| Compound | Space group | Method | Elastic constant C13 [GPa] | Elastic constant C33 [GPa] | Elastic constant C44 [GPa] | Intraband plasma frequency ω_p (isotropic average) [eV] | in-plane Drude plasma frequency [eV] | c-axis unscreened plasma energy [eV] |
|---|---|---|---|---|---|---|---|---|
| trigonal Sc2Te | P-3m1, No. 164 | DFT-PBEsol | 44.60 | 115.2 | 32.35 | 1.992 | 1.992 | 1.993 |